Calculated properties

C5H3CoN8NaO2 (C2/c) by r2SCAN+rVV10 -> per-atom electron population of the occupied N(2p) states 3.2, occupied N 2p band center relative to the valence band maximum -5.34 eV, per-atom electron population of the occupied H(1s) states 0.6, occupied H 1s band center relative to the valence band maximum -6.76 eV
Ba3CaPt2O9 (P-3m1) by r²SCAN -> per-atom electron population of the occupied Ba(5p) states 5.9, mean energy of the filled barium 5p states measured from the Fermi level -11.20 eV, per-atom electron population of the occupied Pt(5d) states 7.3, mean energy of the filled platinum 5d states measured from the Fermi level -4.76 eV, per-atom electron population of the occupied O(2p) states 5.1, mean energy of the filled oxygen 2p states measured from the Fermi level -2.73 eV
Zr2CrIn (P4/mmm) by r²SCAN -> per-atom electron population of the occupied In(5p) states 2.4, mean energy of the filled indium 5p states measured from the Fermi level -2.61 eV
Li4MnFe3(BO3)4 (P1) by r2SCAN+U -> per-atom electron population of the occupied Mn(3d) states 5.2, occupied Mn 3d band center relative to the valence band maximum -2.77 eV, per-atom electron population of the occupied Fe(3d) states 6.2, occupied Fe 3d band center relative to the valence band maximum -3.46 eV, per-atom electron population of the occupied B(2p) states 1.0, occupied B 2p band center relative to the valence band maximum -6.23 eV
Ca6PtAg (Amm2, #38) by r²SCAN -> per-atom electron population of the occupied Pt(5d) states 9.5, mean energy of the filled platinum 5d states measured from the Fermi level -3.14 eV, per-atom electron population of the occupied Ag(4d) states 9.9, mean energy of the filled silver 4d states measured from the Fermi level -5.19 eV
Zr4CNS2 (P-3m1, #164) by r²SCAN -> per-atom electron population of the occupied Zr(4d) states 2.8, mean energy of the filled zirconium 4d states measured from the Fermi level -3.62 eV, per-atom electron population of the occupied C(2p) states 3.3, mean energy of the filled carbon 2p states measured from the Fermi level -3.70 eV, per-atom electron population of the occupied N(2p) states 4.1, mean energy of the filled nitrogen 2p states measured from the Fermi level -5.62 eV
VFe2Al5 (I4/mmm, #139) by r²SCAN -> per-atom electron population of the occupied V(3d) states 4.2, mean energy of the filled vanadium 3d states measured from the Fermi level -1.75 eV, per-atom electron population of the occupied Fe(3d) states 6.9, mean energy of the filled iron 3d states measured from the Fermi level -2.77 eV, per-atom electron population of the occupied Al(3p) states 2.3, mean energy of the filled aluminum 3p states measured from the Fermi level -4.30 eV
Y3BiO6 (R-3, #148) by r²SCAN -> per-atom electron population of the occupied O(2p) states 5.0, occupied O 2p band center relative to the valence band maximum -2.94 eV
Li2Mg8Ni (C2/m, #12) by r²SCAN -> per-atom electron population of the occupied Ni(3d) states 9.2, mean energy of the filled nickel 3d states measured from the Fermi level -1.43 eV
AcInF6 (Fm-3m, #225) by r²SCAN -> per-atom electron population of the occupied Ac(5f) states 0.4, occupied Ac 5f band center relative to the valence band maximum -0.89 eV, per-atom electron population of the occupied F(2p) states 5.6, occupied F 2p band center relative to the valence band maximum -0.96 eV
Cu2NiSnSe4 (P1, #1) by r²SCAN -> per-atom electron population of the occupied Sn(5p) states 2.0, per-atom electron population of the occupied Se(4p) states 4.7, occupied Se 4p band center relative to the valence band maximum -3.75 eV
LaAuSi3 (P2/m, #10) by r²SCAN -> per-atom electron population of the occupied La(5d) states 2.3, mean energy of the filled lanthanum 5d states measured from the Fermi level -2.93 eV, per-atom electron population of the occupied La(4f) states 0.2, mean energy of the filled lanthanum 4f states measured from the Fermi level -2.06 eV, per-atom electron population of the occupied Au(5d) states 9.5, mean energy of the filled gold 5d states measured from the Fermi level -5.98 eV
Ca3YZr2As6 (C2/m) by r²SCAN -> per-atom electron population of the occupied Y(4d) states 2.0, per-atom electron population of the occupied Zr(4d) states 2.7, per-atom electron population of the occupied As(4s) states 1.7, mean energy of the filled arsenic 4s states measured from the Fermi level -9.92 eV, per-atom electron population of the occupied As(4p) states 4.2, mean energy of the filled arsenic 4p states measured from the Fermi level -1.80 eV
LaCoP2 (P4/nmm) by r²SCAN -> per-atom electron population of the occupied La(5d) states 2.2, per-atom electron population of the occupied La(4f) states 0.2, mean energy of the filled lanthanum 4f states measured from the Fermi level -2.06 eV, per-atom electron population of the occupied Co(3d) states 8.0, mean energy of the filled cobalt 3d states measured from the Fermi level -2.20 eV, per-atom electron population of the occupied P(3p) states 3.5
Sr2Ag4Zn3Ga (P-4m2, #115) by r²SCAN -> per-atom electron population of the occupied Ag(4d) states 9.9, mean energy of the filled silver 4d states measured from the Fermi level -5.18 eV, per-atom electron population of the occupied Zn(3d) states 10, mean energy of the filled zinc 3d states measured from the Fermi level -7.51 eV, per-atom electron population of the occupied Ga(4s) states 1.6, mean energy of the filled gallium 4s states measured from the Fermi level -6.12 eV
Sc4NiBi2 (I4/mcm) by r²SCAN -> per-atom electron population of the occupied Bi(6p) states 4.0, mean energy of the filled bismuth 6p states measured from the Fermi level -2.42 eV
YRhGa4 (Pmma) by r²SCAN -> per-atom electron population of the occupied Ga(4p) states 2.1, mean energy of the filled gallium 4p states measured from the Fermi level -4.01 eV
Cs2NaYAt6 (Fm-3m, #225) by r2SCAN+rVV10 -> per-atom electron population of the occupied Cs(5p) states 6.0, occupied Cs 5p band center relative to the valence band maximum -7.99 eV, per-atom electron population of the occupied Y(4d) states 1.8, occupied Y 4d band center relative to the valence band maximum -2.14 eV, per-atom electron population of the occupied At(6p) states 5.5, occupied At 6p band center relative to the valence band maximum -1.31 eV
ErRhIn (P-62m, #189) by r²SCAN -> per-atom electron population of the occupied Er(5d) states 2.0, mean energy of the filled erbium 5d states measured from the Fermi level -2.44 eV, per-atom electron population of the occupied Rh(4d) states 8.5, mean energy of the filled rhodium 4d states measured from the Fermi level -2.29 eV, per-atom electron population of the occupied In(5s) states 1.1, mean energy of the filled indium 5s states measured from the Fermi level -6.07 eV
KNb3O6(SeO3)2 (Pbcm, #57) by r²SCAN -> per-atom electron population of the occupied O(2p) states 4.8, occupied O 2p band center relative to the valence band maximum -2.38 eV
HfRhPdSn (F-43m) by r²SCAN -> per-atom electron population of the occupied Sn(5s) states 1.3, mean energy of the filled tin 5s states measured from the Fermi level -8.74 eV, per-atom electron population of the occupied Sn(5p) states 2.9, mean energy of the filled tin 5p states measured from the Fermi level -3.97 eV
Sc2Cu3Al5 (Cmc21, #36) by r²SCAN -> per-atom electron population of the occupied Sc(3d) states 2.0, mean energy of the filled scandium 3d states measured from the Fermi level -1.94 eV, per-atom electron population of the occupied Cu(3d) states 9.7, mean energy of the filled copper 3d states measured from the Fermi level -3.98 eV, per-atom electron population of the occupied Al(3p) states 2.5, mean energy of the filled aluminum 3p states measured from the Fermi level -3.33 eV
ScPd9Sb2 (P4/mmm, #123) by r²SCAN -> per-atom electron population of the occupied Sb(5p) states 3.1, mean energy of the filled antimony 5p states measured from the Fermi level -5.05 eV
CaLaPtGe2 (C2/m, #12) by r²SCAN -> per-atom electron population of the occupied Ge(4s) states 1.4, mean energy of the filled germanium 4s states measured from the Fermi level -8.44 eV, per-atom electron population of the occupied Ge(4p) states 3.2, mean energy of the filled germanium 4p states measured from the Fermi level -2.35 eV
Rb3Li2PuF9 (P-3m1, #164) by r2SCAN+U -> per-atom electron population of the occupied Rb(4p) states 5.9, occupied Rb 4p band center relative to the valence band maximum -8.04 eV, per-atom electron population of the occupied Pu(6d) states 1.2, occupied Pu 6d band center relative to the valence band maximum -3.80 eV, per-atom electron population of the occupied Pu(5f) states 4.7, occupied Pu 5f band center relative to the valence band maximum -1.17 eV
AuTi4N3 (P63/mmc) by r²SCAN -> per-atom electron population of the occupied Au(5d) states 9.6, mean energy of the filled gold 5d states measured from the Fermi level -4.99 eV, per-atom electron population of the occupied Ti(3d) states 2.6, mean energy of the filled titanium 3d states measured from the Fermi level -3.30 eV, per-atom electron population of the occupied N(2p) states 4.2, mean energy of the filled nitrogen 2p states measured from the Fermi level -5.61 eV
BaZnIn (P63/mmc, #194) by r²SCAN -> per-atom electron population of the occupied Ba(5p) states 6.0, mean energy of the filled barium 5p states measured from the Fermi level -13.89 eV, per-atom electron population of the occupied Zn(3d) states 10, mean energy of the filled zinc 3d states measured from the Fermi level -7.32 eV, per-atom electron population of the occupied In(5s) states 1.6, mean energy of the filled indium 5s states measured from the Fermi level -5.22 eV
V2CrPd9 (P4/mmm, #123) by r²SCAN -> per-atom electron population of the occupied V(3d) states 3.7, mean energy of the filled vanadium 3d states measured from the Fermi level -2.01 eV, per-atom electron population of the occupied Cr(3d) states 4.8, mean energy of the filled chromium 3d states measured from the Fermi level -1.71 eV, per-atom electron population of the occupied Pd(4d) states 9.3, mean energy of the filled palladium 4d states measured from the Fermi level -3.03 eV
ThPo2Cl2 (C2/m, #12) by r2SCAN+rVV10 -> per-atom electron population of the occupied Th(6d) states 2.2, per-atom electron population of the occupied Th(5f) states 0.6, mean energy of the filled thorium 5f states measured from the Fermi level -2.70 eV, per-atom electron population of the occupied Po(6p) states 4.1, mean energy of the filled polonium 6p states measured from the Fermi level -2.32 eV, per-atom electron population of the occupied Cl(3p) states 5.3
ScTa2S6 (C2/m, #12) by r2SCAN+rVV10 -> per-atom electron population of the occupied Sc(3d) states 1.7, per-atom electron population of the occupied Ta(5d) states 3.6, per-atom electron population of the occupied S(3p) states 4.5, mean energy of the filled sulfur 3p states measured from the Fermi level -3.74 eV
Mg2IrAg (P4/mmm, #123) by r²SCAN -> per-atom electron population of the occupied Ir(5d) states 8.7, mean energy of the filled iridium 5d states measured from the Fermi level -2.11 eV, per-atom electron population of the occupied Ag(4d) states 9.9, mean energy of the filled silver 4d states measured from the Fermi level -5.67 eV
Rb2MoO4 (Pnma, #62) by r²SCAN -> per-atom electron population of the occupied Rb(4p) states 6.0, occupied Rb 4p band center relative to the valence band maximum -8.29 eV, per-atom electron population of the occupied Mo(4d) states 3.5, occupied Mo 4d band center relative to the valence band maximum -2.95 eV, per-atom electron population of the occupied O(2p) states 4.9, occupied O 2p band center relative to the valence band maximum -1.25 eV